Simulation summary

formula; symmetry; functional; result
Cu2 Ni1 Ru1; R3m, no. 160; GGA-PBE; "bulk resistivity × MFP, basal plane 6.503 10⁻¹⁶ Ω m²; bulk resistivity × MFP, c direction 10.50 10⁻¹⁶ Ω m²"
Ta1 Te2; R3m, no. 160; PBE+D3(BJ); "bulk resistivity × MFP, basal plane 13.54 10⁻¹⁶ Ω m²; bulk resistivity × MFP, c direction 84.84 10⁻¹⁶ Ω m²"
Al1 N2 Nb1; P3m1, no. 156; GGA-PBE; "bulk resistivity × MFP, basal plane 16.91 10⁻¹⁶ Ω m²; bulk resistivity × MFP, c direction 16.62 10⁻¹⁶ Ω m²"
MoSi2-type Hf2Cu; I4/mmm, no. 139; GGA-PBEsol; "bulk resistivity × MFP, basal plane 14.95 10⁻¹⁶ Ω m²; bulk resistivity × MFP, c direction 23.03 10⁻¹⁶ Ω m²"
Os; P63/mmc, no. 194; r²SCAN; "bulk resistivity × MFP, basal plane 6.480 10⁻¹⁶ Ω m²; bulk resistivity × MFP, c direction 4.341 10⁻¹⁶ Ω m²"
N2 Nb1 Ti1; P-6m2, no. 187; GGA-PBEsol; "bulk resistivity × MFP, basal plane 15.61 10⁻¹⁶ Ω m²; bulk resistivity × MFP, c direction 6.758 10⁻¹⁶ Ω m²"
N1 Nb1 Ta1; P3m1, no. 156; GGA-PBE; "bulk resistivity × MFP, basal plane 10.75 10⁻¹⁶ Ω m²; Poisson's ratio (Voigt–Reuss–Hill average) 0.294; isotropic aggregate V_P 5.948 km s⁻¹; aggregate shear-wave velocity V_S 3.214 km s⁻¹; Debye temperature from elastic wave velocities 446.6 K"
N1 Ta1 V1; P3m1, no. 156; GGA-PBE; "bulk resistivity × MFP, basal plane 10.56 10⁻¹⁶ Ω m²; bulk resistivity × MFP, c direction 9.458 10⁻¹⁶ Ω m²"